Computed values

PBEsol+SOC predicts that HfNbSi₂C₄ (P3m1, #156) has a density of states within about 0.2 eV of the Fermi energy of 0.375 states/eV per atom.
PBEsol+DMFT predicts that Fe₃Ni₄Ge (P4/mmm, #123) (external pressure of 8 GPa) has a maximum dynamically screened moment of a d shell in the paramagnetic state of 2.158 μ_B and an instantaneous d-shell moment (maximum over sites) of 2.544 μ_B.